compound & system & theory & remark & result \\
\hline
1T-SnS$_2$ monolayer, free-standing, with adjacent upper-face and lower-face S vacancies at minimum separation and one Zr atom & - & HSE06+rVV10 on r2SCAN+rVV10 geometries & the same calculation in r2SCAN+rVV10 missed its lab check & saddle-point energy for passing through, measured from the free-atom limit -5.93 eV; energy relative to an adatom on the pristine sheet at the transition state for passing through 0.23 eV \\
one Si atom on free-standing graphene with a 21.8° tilt boundary of pentagons and heptagons & - & RPBE-D3(0) on r2SCAN+rVV10 geometries & r2SCAN+rVV10 missed the one such barrier measured; bonds of the sheet break open; partly strain, at r2SCAN+rVV10's lattice constant & E(TS) − E(sheet) − E(free atom) for passage through the sheet 1.98 eV; energy relative to an adatom on the pristine sheet, at the transition state for passing through 2.41 eV \\
one F atom on unsupported pristine monolayer MoS$_2$ in the 1H phase & - & HSE06-D3(BJ) on r2SCAN+rVV10 geometries & r2SCAN+rVV10 missed the one such barrier measured; bonds of the sheet break open; partly strain, at r2SCAN+rVV10's lattice constant & E(TS) − E(sheet) − E(free atom) for passage through the sheet 2.20 eV; relative energy at the transition state for passing through the sheet (reference ½ F$_2$) 2.96 eV \\
single Sc atom on freestanding 1H-MoTe$_2$ monolayer with an Te divacancy formed by removing the top and bottom Te atoms of one column & - & RPBE on r2SCAN+rVV10 geometries & the same calculation in r2SCAN+rVV10 missed its lab check & saddle-point energy for passing through, measured from the free-atom limit -2.92 eV; energy relative to an adatom on the pristine sheet at the transition state for passing through -1.73 eV \\
isolated H atom on unsupported graphene containing an SW(55-77) defect & - & rev-vdW-DF2 on r2SCAN+rVV10 geometries & r2SCAN+rVV10 missed the one such barrier measured; bonds of the sheet break open; partly strain, at r2SCAN+rVV10's lattice constant & E(TS) − E(sheet) − E(free atom) for passage through the sheet 1.11 eV; relative energy at the transition state for passing through the sheet (reference ½ H$_2$) 3.53 eV; energy relative to an adatom on the pristine sheet, at the transition state for passing through 2.06 eV \\
one Br atom on free-standing graphene with a divacancy whose 4 rim atoms are replaced by N and O in turn & - & rev-vdW-DF2 on r2SCAN+rVV10 geometries & r2SCAN+rVV10 missed the one such barrier measured; bonds of the sheet break open; partly strain, at r2SCAN+rVV10's lattice constant & E(TS) − E(sheet) − E(free atom) for passage through the sheet 1.83 eV; relative energy at the transition state for passing through the sheet (reference ½ Br$_2$) 3.06 eV; energy relative to an adatom on the pristine sheet, at the transition state for passing through 2.69 eV \\
one H atom on free-standing monolayer h-BN with a Stone-Wales defect & the relaxed defect's two sides differ, and one is called the upper & HSE06-D3(BJ) on r2SCAN+rVV10 geometries & r2SCAN+rVV10 missed the one such barrier measured; the atom heals the defect; partly strain, at r2SCAN+rVV10's lattice constant & E(TS) − E(sheet) − E(free atom) for passage through the sheet 0.52 eV; relative energy at the transition state for passing through the sheet (reference ½ H$_2$) 2.78 eV; energy relative to an adatom on the pristine sheet, at the transition state for passing through 0.55 eV \\
one Ga atom on a free-standing graphene membrane with a F-terminated nanopore made by removing one six-membered ring, with 6 rim atoms bearing one F each & - & RPBE on r2SCAN+rVV10 geometries & the same calculation in r2SCAN+rVV10 missed its lab check & saddle-point energy for passing through, measured from the free-atom limit 0.06 eV; energy relative to an adatom on the pristine sheet at the transition state for passing through 0.54 eV \\